formula	space group	method	shear elastic modulus [GPa]	Young's modulus [GPa]
Ti2Ge (titanium germanide)	I4/mmm, tetragonal	DFT (r2SCAN)	66	169
Sc6Se2S3	C2/m, monoclinic	DFT (r2SCAN)	45	114